Calculations on the (001) surface of MgHfSb in I4/mmm with r²SCAN yield a surface formation energy of 0.6 J m⁻².